Computed values

formula & space group & system & theory & remark & result \\
\hline
Hf₂Ge & I4/mcm & - & PBE & - & average DOS within approximately ±0.2 eV of the Fermi level 0.380 states/eV per atom \\
W₂MoC₃ & P6̄m2 & +2% uniaxial strain along [11-20], other dimensions held & r2SCAN & - & average DOS within approximately ±0.2 eV of the Fermi level 0.170 states/eV per atom; strain-induced change in total energy 8.718 meV/atom; applied uniaxial stress (σ > 0 for tension) 13.15 GPa \\
TiMo₃N₄ & P6̄m2 & +1.6% uniaxial strain along [11-20], other dimensions held & PBEsol & - & average DOS within approximately ±0.2 eV of the Fermi level 0.454 states/eV per atom; strain-induced change in total energy 4.446 meV/atom; applied uniaxial stress (σ > 0 for tension) 9.225 GPa \\
Ta₄NbC₅ & P6̄m2 & - & PBE & - & average DOS within approximately ±0.2 eV of the Fermi level 0.786 states/eV per atom \\
NbNiSi & F-43m & - & PBEsol & - & average DOS within approximately ±0.2 eV of the Fermi level 0.933 states/eV per atom; Fermi-surface average of v_F 3.124 10⁵ m/s \\
Cu₃Co & Imm2 & - & revTPSS & - & average DOS within approximately ±0.2 eV of the Fermi level 0.836 states/eV per atom; Fermi-surface average of v_F 2.931 10⁵ m/s; spin polarization ratio near the Fermi energy -53.25 %; largest local spin magnetic moment μ_spin 1.388 μ_B \\
CuBiOTe & P4/nmm & +1% biaxial strain in the (001) plane & MS2 & doubtful & average DOS within approximately ±0.2 eV of the Fermi level 0.071 states/eV per atom \\
MoVS₄ & - & 2D sheet, +1% uniaxial strain in its plane, at right angles to a shortest lattice vector & vdW-DF & - & average DOS within approximately ±0.2 eV of the Fermi level 0.565 states/eV per atom; strain-induced change in total energy 0.949 meV/atom; σ_2D (uniaxial, tensile positive) 0.944 N/m \\